First-principles data

With GGA-PBEsol, we obtain for ordered Pt3Si0.5Ge0.5 (I-42m) a volume of 14.8 Å³/atom.